crystal & case & functional & remark & result \\
\hline
gas-phase reaction Si(CH3)3(N(C(CH3)(NCH3))(CH3)) → Si(CH3)3(N(C(CH3)(N))(CH3)) + CH3 & - & RPBE//PBE0-D3(BJ) & - & reaction enthalpy at 298 K 279.5 kJ/mol \\
exchange reaction SiF$_{4}$(g) + SiH$_{2}$Cl$_{2}$(g) → SiClF$_{3}$(g) + SiH$_{2}$ClF(g) & - & CCSD(T)//ωB97X-D3(BJ) & not checked against measurements & enthalpy of reaction at 298 K 12.6 kJ/mol \\
exchange reaction ZrCl$_{4}$(g) + AlH$_{3}$(g) → ZrHCl$_{3}$(g) + AlH$_{2}$Cl(g) & - & PW6B95-D3(BJ)//ωB97X-D3(BJ) & not checked against measurements & enthalpy of reaction at 298 K 37.6 kJ/mol \\
gas-phase reaction In(OtBu)3 + HF → InF(OtBu)2 + tBuOH & - & PBE0-D3(BJ) & not checked against measurements & reaction enthalpy at 298 K -23.1 kJ/mol; reaction entropy at 298 K and 1 bar 48 J/(mol K) \\
gas-phase reaction TiH4 + H2S → TiH3(SH) + H2 & - & CCSD(T)//PBE0-D3(BJ) & not checked against measurements & reaction enthalpy at 298 K -146.0 kJ/mol \\
gas-phase reaction Mo(PhMe)2 → Mo(PhMe) + PhMe & - & RPBE//PBE0-D3(BJ) & not checked against measurements & reaction enthalpy at 298 K 270.2 kJ/mol \\
exchange reaction BBr$_{3}$(g) + Si$_{2}$H$_{6}$(g) → BHBr$_{2}$(g) + SiH$_{3}$SiH$_{2}$Br(g) & - & PW6B95-D3(BJ)//ωB97X-D3(BJ) & not checked against measurements & enthalpy of reaction at 298 K -22.7 kJ/mol \\
the gas-phase reaction MoOCl3 → MoCl3 + O & - & PBE0-D3(BJ) & not checked against measurements & reaction enthalpy at 298 K 567.3 kJ/mol; reaction entropy at 298 K and 1 bar 131 J/(mol K) \\
silylation channel of the gas-phase WOCl$_{4}$ + SiH$_{2}$Cl$_{2}$ reaction leading to WO(SiHCl$_{2}$)Cl$_{3}$ + HCl & - & r2SCAN-D4//ωB97X-D3(BJ) & not checked against measurements & enthalpy of reaction at 298 K 76.5 kJ/mol \\
gas-phase protolysis Ru(EtCp)2 + HI → Ru(EtCp)I + EtCpH & EtCpH: 1-ethylcyclopentadiene & ωB97M-V//ωB97X-D3(BJ) & this method missed its lab check on transition metals' reaction enthalpies & enthalpy of reaction at 298 K 174.2 kJ/mol; ΔG of reaction at 100 °C and 1 bar 145.6 kJ/mol; ΔG of reaction at 200 °C and 1 bar 138.3 kJ/mol; ΔG of reaction at 300 °C and 1 bar 131.2 kJ/mol; ΔG of reaction at 400 °C and 1 bar 124.3 kJ/mol \\
formation of Ga(SiF$_{3}$)F$_{2}$ from GaF$_{3}$ and SiF$_{2}$ via gas-phase insertion & - & r2SCAN-D4//ωB97X-D3(BJ) & - & enthalpy of reaction at 298 K -251.1 kJ/mol \\
gas-phase reaction HfCp2Me2 + NH3 → HfCp2Me(NH2) + CH4 & - & ωB97M-V//PBE0-D3(BJ) & not checked against measurements & reaction enthalpy at 298 K -105.0 kJ/mol; reaction Gibbs energy, Δ$_{r}$G, at T = 298 K and p = 1 bar -101 kJ/mol; reaction Gibbs energy, Δ$_{r}$G, at T = 500 K and p = 1 bar -99 kJ/mol; reaction Gibbs energy, Δ$_{r}$G, at T = 700 K and p = 1 bar -96 kJ/mol \\
gas-phase reaction CHCCHO → CHCCO + H & - & RPBE//PBE0-D3(BJ) & - & reaction enthalpy at 298 K 319.0 kJ/mol \\
the gas-phase oxidative addition IrCl(CO)2 + NH3 → IrH(NH2)Cl(CO)2 & - & ωB97M-V//ωB97X-D3(BJ) & this method missed its lab check on transition metals' reaction enthalpies & enthalpy of reaction at 298 K -51.2 kJ/mol; ΔG of reaction at 100 °C and 1 bar 8.1 kJ/mol; ΔG of reaction at 200 °C and 1 bar 23.7 kJ/mol; ΔG of reaction at 300 °C and 1 bar 39.1 kJ/mol; ΔG of reaction at 400 °C and 1 bar 54.2 kJ/mol \\
gas-phase reaction cyclo[C(CH2CH3)CH2CH2CHCHCH] → cyclo[C(CHCH3)CH2CHCHCHCH] + H2 & - & RPBE//PBE0-D3(BJ) & not checked against measurements & reaction enthalpy at 298 K 75.3 kJ/mol \\
gas-phase reaction WCl5 + B(OH)(OSiH3)2 → W(OB(OSiH3)2)Cl4 + HCl & second reactant: a molecular model of boron's hydroxyl; surface modeled: silica & r2SCAN-D4//ωB97X-D3(BJ) & not checked against measurements; strong spin-orbit coupling is left out & enthalpy of reaction at 298 K -14.9 kJ/mol \\
gas-phase reaction Si(CH3)3(NHSi(CH3)3) + Si(OH)(OSiH3)3 → Si(CH3)3(OSi(OSiH3)3) + Si(CH3)3(NH2) & second reactant: a molecular model of a lone silanol; surface modeled: silica & r2SCAN-D4//ωB97X-D3(BJ) & not checked against measurements & enthalpy of reaction at 298 K -62.9 kJ/mol \\
silylation channel of the gas-phase TaBr$_{5}$ + SiH$_{4}$ reaction leading to Ta(SiH$_{3}$)Br$_{4}$ + HBr & - & PW6B95-D3(BJ)//ωB97X-D3(BJ) & not checked against measurements & enthalpy of reaction at 298 K 114.0 kJ/mol \\
the gas-phase insertion RhCl(CO)2 + SiH2 → Rh(SiH2Cl)(CO)2 & - & ωB97M-V//ωB97X-D3(BJ) & this method missed its lab check on transition metals' reaction enthalpies; the bond is only partly broken in the product & enthalpy of reaction at 298 K -301.9 kJ/mol; ΔG of reaction at 100 °C and 1 bar -240.2 kJ/mol; ΔG of reaction at 200 °C and 1 bar -223.2 kJ/mol; ΔG of reaction at 300 °C and 1 bar -206.4 kJ/mol; ΔG of reaction at 400 °C and 1 bar -189.6 kJ/mol \\
gas-phase reaction Ge(OMe)4 → GeH(OMe)3 + HCHO & - & CCSD(T)//PBE0-D3(BJ) & not checked against measurements & reaction enthalpy at 298 K 128.4 kJ/mol \\
the gas-phase oxidative addition RuCl2(CO)2 + Si2H6 → Ru(SiH3)2Cl2(CO)2 & - & PBE0-D3(BJ)//ωB97X-D3(BJ) & the same calculation in ωB97M-V missed its lab check on transition metals' reaction enthalpies; a species has a lower, rearranged form; the path may end in a higher isomer of the product; a species is a high-lying triplet, not what would really form & enthalpy of reaction at 298 K 26.9 kJ/mol \\
the gas-phase reaction GaH2Cl → GaH + HCl & - & ωB97M(2)//PBE0-D3(BJ) & not checked against measurements & reaction enthalpy at 298 K 184.1 kJ/mol \\
gas-phase reaction CH3CH2OH + Si(O)(OSiH3)3 → CH2CH2OH + Si(OH)(OSiH3)3 & second reactant: a molecular model of a non-bridging oxygen, which is an Si-O radical; surface modeled: silica & ωB97M-V//ωB97X-D3(BJ) & not checked against measurements & enthalpy of reaction at 298 K -82.5 kJ/mol; ΔG of reaction at 100 °C and 1 bar -84.3 kJ/mol; ΔG of reaction at 200 °C and 1 bar -85.5 kJ/mol; ΔG of reaction at 300 °C and 1 bar -87.0 kJ/mol; ΔG of reaction at 400 °C and 1 bar -88.8 kJ/mol \\
gas-phase reaction CH3C(CH2)NC(CH3)NCCH2 → CH3C(NH)NCCH2 + CH2CCH2 & - & r2SCAN-D4//PBE0-D3(BJ) & not checked against measurements & reaction enthalpy at 298 K 140.7 kJ/mol \\
gas-phase reaction MoOF4 → MoF4 + O & - & r2SCAN+rVV10//PBE0-D3(BJ) & not checked against measurements & reaction enthalpy at 298 K 623.8 kJ/mol \\
gas-phase reaction Ti(OiPr)4 + H2O → Ti(OH)(OiPr)3 + iPrOH & - & PBE0-D3(BJ) & not checked against measurements & reaction enthalpy at 298 K 16.8 kJ/mol; reaction entropy at 298 K and 1 bar 41 J/(mol K) \\
the gas-phase reaction TiCp2Cl2 + SiH4 → TiCp2HCl + SiH3Cl & - & PBE0-D3(BJ) & not checked against measurements & reaction enthalpy at 298 K 29.5 kJ/mol; reaction entropy at 298 K and 1 bar 25 J/(mol K) \\
the gas-phase ligand exchange WCl5 + AlI3 → WCl4I + AlClI2 & - & ωB97M-V//ωB97X-D3(BJ) & not checked against measurements; strong spin-orbit coupling is left out & enthalpy of reaction at 298 K -12.3 kJ/mol; ΔG of reaction at 100 °C and 1 bar -18.5 kJ/mol; ΔG of reaction at 200 °C and 1 bar -20.3 kJ/mol; ΔG of reaction at 300 °C and 1 bar -22.2 kJ/mol; ΔG of reaction at 400 °C and 1 bar -24.1 kJ/mol \\
the gas-phase silylation AlH(CH3)2 + SiH2Cl2 → Al(SiHCl2)(CH3)2 + H2 & - & CCSD(T)//ωB97X-D3(BJ) & not checked against measurements & enthalpy of reaction at 298 K 7.7 kJ/mol \\
exchange reaction TaF$_{5}$(g) + TiCl$_{4}$(g) → TaClF$_{4}$(g) + TiCl$_{3}$F(g) & - & r2SCAN-D4//ωB97X-D3(BJ) & not checked against measurements & enthalpy of reaction at 298 K 5.6 kJ/mol \\
gas-phase reaction CH3CH(CH3)NHCCH → CH3CHNHCCH + CH3 & - & rev-vdW-DF2//PBE0-D3(BJ) & not checked against measurements & reaction enthalpy at 298 K 333.3 kJ/mol \\
protolytic ligand substitution of MoCl$_{4}$(g) with HN(CH$_{3}$)$_{2}$(g) that produces Mo(N(CH$_{3}$)$_{2}$)Cl$_{3}$(g) and releases HCl(g) & - & PW6B95-D3(BJ)//ωB97X-D3(BJ) & the same calculation in ωB97M-V missed its lab check on transition metals' reaction enthalpies & enthalpy of reaction at 298 K 14.5 kJ/mol \\